DFT results

gaseous Co(OAc)3, name: tris(acetato)cobalt; r2SCAN-D4//ωB97X-D3(BJ) (remark: not checked against measurements); IE_v 8.40 eV; AIE 8.25 eV; vertical electron affinity EA_v 0.62 eV; adiabatic electron affinity EA_ad 2.37 eV
gaseous BH(iPr)2, name: diisopropylborane; B2GP-PLYP-D3(BJ)//ωB97X-D3(BJ); IE_v 9.85 eV; AIE 8.97 eV
gaseous Ti(vinyl)(NMe2)3, name: tris(dimethylamido)(vinyl)titanium; ωB97M-V//ωB97X-D3(BJ) (remark: not checked against measurements); IE_v 7.90 eV; AIE (cation rearranges) 7.07 eV; adiabatic electron affinity EA_ad 0.62 eV; vertical detachment energy of the anion 1.17 eV